We ran DFT-r2SCAN on La$_2$PbSe$_3$ (P$\bar{3}$m1) and found that its volume per atom is 29.1 Å³ per atom. We ran DFT-PBEsol on Bi$_2$NiU (P4/nmm) (remark: not the ground state) and found that its computed band gap is 0.00 eV. We ran DFT-r2SCAN on Pb3SnSeTe2S (Fmm2) and found that its m$_e$* is 0.15 mₑ. We ran SCAN+rVV10 on CCo$_3$Rh (Pm$\bar{3}$m) (remark: doubtful) and found that its formation energy from the elements is 0.22 eV/atom. We ran HSE06+D3 on F$_2$H$_2$Sn (C2/c) (remark: doubtful: it relaxed to a cell whose proportions differ from the given one's by over 8%) and found that its m$_e$* is 1.01 mₑ. We ran mBEEF on GeLa$_3$N$_2$ (I4/mmm) and found that its volume per atom is 23.6 Å³ per atom. When CoIrMo$_4$Si$_2$ (P$\bar{4}$m2) is calculated with DFT-PBEsol, the lattice parameter along the a axis is 4.259 Å, the cell parameter along the c axis is 6.045 Å, the crystal density is 10.46 g cm⁻³ and the mean nearest-neighbor separation is 2.592 Å. We ran DFT-r2SCAN on β-tungsten oxide (O$_{29}$W$_{10}$) (under +1.2% shear between [001] and [010]) (remark: doubtful: the result may have an error that comes from the set-up or the analysis) and found that its longest O bond length in the first coordination shell is 2.229 Å.